Calculated properties

| Crystal | Symmetry | Theory | Remark | net spin moment [μ_B/atom] |
|---|---|---|---|---|
| LiReO$_4$·H$_2$O | P$\bar{1}$, triclinic | DFT (r2SCAN) | - | 0.00 |
| Mg$_2$RhP | P6$_3$/mmc, hexagonal | DFT (r2SCAN) | - | 0.00 |
| CaSO$_4$ (calcium sulphate) | I222, orthorhombic | PBE0 | - | 0.00 |
| Mg$_3$Ti$_5$C$_2$O$_4$ | P3m1, trigonal | DFT (r2SCAN) | - | 0.00 |
| SrNi$_2$Ge | P6$_3$/mmc, hexagonal | r2SCAN+rVV10 | - | 0.00 |
| Rb$_4$K$_3$NaO$_4$ | P$\bar{4}$3m, cubic | DFT (r2SCAN) | - | 0.00 |
| PdPS (palladium phosphide sulfide) | P2$_1$/c, monoclinic | DFT (r2SCAN) | - | 0.00 |
| KHoTi$_2$O$_6$ | Pmc2$_1$, orthorhombic | DFT (r2SCAN) | 4f moments left out | 0.00 |
| SrCoB | P4/nmm | r2SCAN+rVV10 | - | 0.00 |
| CdZnGe$_2$O$_6$ | R$\bar{3}$, rhombohedral | hybrid DFT (HSE06) | - | 0.00 |
| Li$_3$Ca$_2$Cl$_7$ | P$\bar{1}$, triclinic | r2SCAN+rVV10 | - | 0.00 |
| ZnAlPS | R3m, rhombohedral | DFT (r2SCAN) | - | 0.00 |
| SrSnS$_2$ | Pm, monoclinic | vdW-DF3-opt2 | - | 0.00 |
| AlB2-type TiB2 | P6/mmm | DFT-PBE | - | 0.00 |
| NaTlCO$_3$ | C2/m, monoclinic | r2SCAN+rVV10 | - | 0.00 |
| Ba$_2$Hg$_2$InSn | P$\bar{6}$m2, hexagonal | DFT (r2SCAN) | - | 0.13 |